## a-InGaZnO₄ model prepared by cooling at 3 K/ps, O atom (of a hydroxyl; neighbours In at 2.08 Å (which has 6 O), In at 2.16 Å (5 O); H at 0.981 Å; 0.98 Å from the defect) at interstitial H (charge -1; as a hydroxyl; nearest metals Ga at 2.4 Å, Ga at 2.4 Å, In at 2.6 Å, In at 2.7 Å and In at 2.9 Å)
HSE06 ΔSCF on r²SCAN geometries results
remark: a learned potential made the glass; metals trap two of the electrons, and in HSE06 such forms are almost never as stable as charge +1; without the cell's charged background, about 0.2 eV higher per unit of positive charge
O 1s chemical shift in binding energy, referenced to the average of all O sites in the defect-free film: 0.84 eV